Simulation summary

* K2AgAlH6 (space group I4/mmm): r²SCAN volume 12.6 Å³/atom
* SSnZr$_3$ (space group Pnma): r²SCAN real part of the dielectric constant at a wavelength of 633 nm -0.38, ε″(633 nm) 20
* C$_5$H$_{11}$O$_6$P (space group P$\bar{1}$): r2SCAN+rVV10 shifted to the HSE06 gap long-wavelength index of refraction 1.54, high-frequency dielectric constant ε$_∞$ 2.36, real refractive index (589 nm) 1.54, Δn(λ → ∞) 0.059, Δn(589 nm) 0.060, Abbe value 84
* Ge$_2$La$_6$MgSe$_{14}$ (space group P3): r2SCAN+rVV10 electric field gradient (EFG) V$_{zz}$ at magnesium nuclei 0.18 ×10²¹ V/m², EFG asymmetry parameter η at the Mg site 0.00, absolute value of the nuclear quadrupole coupling constant of magnesium 0.865 MHz, max. NQR freq. (Mg) 0.259 MHz
* As$_2$CrO$_7$Zn (space group P2$_1$/c): HSE06 size of the largest magnetic moment inside any chromium atomic sphere 3.10 Bohr magnetons
* PtTe$_6$Ti$_2$ (space group P$\bar{3}$1m): HSE06 theoretical SOC-corrected band gap 0.00 eV
* La2YNi2 (space group Cmmm): r²SCAN La 5d contribution to N(E$_F$) in states per eV per La atom 0.67, La 4f contribution to N(E$_F$) in states per eV per La atom 0.073, Y 4d contribution to N(E$_F$) in states per eV per Y atom 0.71, Ni 3d contribution to N(E$_F$) in states per eV per Ni atom 0.23
* BiCu$_2$KS$_3$ (space group P$\bar{1}$): HSE06 theoretical energy band gap 1.44 eV
* AgBa$_2$Zn$_5$ (space group Cmcm): r²SCAN E$_f$ -0.19 eV atom⁻¹
* C$_{16}$H$_{12}$Cl$_2$F$_2$N$_2$ (space group P2$_1$/c): r2SCAN+rVV10 volume 10.3 Å³/atom
* CoNiTi$_2$ (space group P4/mmm): r²SCAN occupation n_3d per Ti atom 2.9, mean energy of the filled titanium 3d states measured from the Fermi level -2.29 eV, occupation n_3d per Co atom 7.8, mean energy of the filled cobalt 3d states measured from the Fermi level -2.65 eV, occupation n_3d per Ni atom 8.8, mean energy of the filled nickel 3d states measured from the Fermi level -2.60 eV
* GeIr$_2$LaSn (space group P4/nmm): r²SCAN B$_0$ 146 GPa
* ZrO(SO4) (space group Pnma): r²SCAN absolute value of the nuclear quadrupole coupling constant of sulfur 1.74 MHz, max. NQR freq. (S) 0.993 MHz
* FeGa$_3$Ge$_2$Y$_3$ (space group P$\bar{6}$2m): r²SCAN (remark: metallic, and in good metals electrons carry most of the heat) Pugh's ratio B/G 1.43, compressional wave velocity 5.09 km s⁻¹, transverse sound velocity 3.06 km s⁻¹, average acoustic velocity 3.39 km s⁻¹, Debye temp. 375 K, minimum phonon thermal conductivity 0.86 W m-1 K-1
* AlCo$_4$Ge$_3$La$_2$ (space group P$\bar{4}$m2): r²SCAN E$_f$ -0.43 eV atom⁻¹
* Cr$_3$W (space group Cmcm): r²SCAN volume 13.4 Å³/atom
* CaGe$_2$Pd$_5$Y (space group P4/mmm): r²SCAN E$_f$ -0.75 eV atom⁻¹
* Hf$_3$RuZn$_2$ (space group P4/mmm): r²SCAN small-sphere absorption in water over the 400–700 nm range 13 μm²/μm³, small-sphere absorption in water over the 700–1350 nm range 3.4 μm²/μm³
* Mg2RhPt (space group P4/mmm): r²SCAN small-sphere absorption in water over the 400–700 nm range 21 μm²/μm³, small-sphere absorption in water over the 700–1350 nm range 4.8 μm²/μm³
* Bi$_2$CuSe$_5$Sn (space group Cmc2$_1$): r2SCAN+rVV10 mean net atomic charge of Bi from Bader analysis 1.08 e, mean net atomic charge of Cu from Bader analysis 0.43 e, mean net atomic charge of Sn from Bader analysis 1.09 e, mean net atomic charge of Se from Bader analysis -0.74 e
* AgInSc$_4$ (space group C2/m): r²SCAN Sc 3d contribution to N(E$_F$) in states per eV per Sc atom 0.53, Ag 4d contribution to N(E$_F$) in states per eV per Ag atom 0.058, In 5s contribution to N(E$_F$) in states per eV per In atom 0.018, In 5p contribution to N(E$_F$) in states per eV per In atom 0.23
* Hf$_5$NiSb$_3$ (space group P6$_3$/mcm): r²SCAN mean imaginary part of the interband dielectric function from 800 to 2500 nm 37
* Mo$_2$O$_8$RhTl (space group P$\bar{3}$m1): r²SCAN closest Mo–O contact distance 1.72 Å, closest Rh–O contact distance 1.98 Å, closest Tl–O contact distance 2.96 Å
* CeOsGe₃ (space group I4mm, tetragonal): r²SCAN intraband plasma frequency 2.86 eV, rms electron group velocity at E$_F$ 3.30 ×10⁵ m/s, figure of merit ρ$_{0λ}$ 22.9 ×10⁻¹⁶ Ω m², ω$_p$,min 2.49 eV, ħω_p (max) 3.48 eV, ρ$_{0λ}$ along the best axis 18.0 ×10⁻¹⁶ Ω m²